Q: What does MACE-MPA-0 (machine-learned potential) give for La3Mg4 (space group I4/mmm, No. 139) (remark: without LO-TO splitting)?
A: The highest phonon wavenumber at q = 0 (without LO–TO splitting) is 199 cm⁻¹.

Task: estimate the MACE-MPA-0 (machine-learned potential) result for Al5Co4Nb (space group P4/mmm, No. 123) (remark: without LO-TO splitting).
Answer: highest phonon wavenumber at q = 0 (without LO–TO splitting) 374 cm⁻¹